- ScNb2B6 [P6/mmm]: hybrid DFT (HSE06) (remark: doubtful: it includes the strain energy of another functional's geometry) formation energy -0.95 eV per atom